First-principles data

Calculations on the LaCuO2 (11-20) [R-3m]/KCuO2 (010) [Cmcm] heterojunction, lattice match 2 with r2SCAN+rVV10 with HSE06 band edges yield a valence band offset ΔEv (positive if lower in KCuO2) of 1.54 eV and a conduction band offset ΔEc (positive if lower in KCuO2) of 2.41 eV. Calculations on the NaMgF3 (001) [Pnma]/CaMg2Bi2 (10-11) [P-3m1] heterojunction with r2SCAN+rVV10 with HSE06 band edges yield a valence band offset ΔEv (positive if lower in CaMg2Bi2) of -7.96 eV and a conduction band offset ΔEc (positive if lower in CaMg2Bi2) of 1.08 eV. Calculations on MoO2 (100) [P42/mnm]/SrO (100) [Fm-3m], lattice match 2 with r2SCAN+rVV10 with HSE06 band edges (remark: this method failed a lab check: a barrier's change between two metals on one substrate) yield a Schottky barrier to the conduction band of 3.96 eV and a Schottky barrier to the valence band of 0.818 eV. Calculations on a GaS/Bi2Se3 heterobilayer with r2SCAN+rVV10 with HSE06 band edges (remark: this method failed a lab check: barrier for holes) yield a valence band offset ΔEv (positive if lower in GaS) of 0.517 eV.